DFT results

With SevenNet-0 (machine-learned potential), we obtain for ordered Ta0.5Nb1.5VC3 (C2/m) (remark: without LO-TO splitting) a highest Γ-point phonon frequency of 630 cm^-1.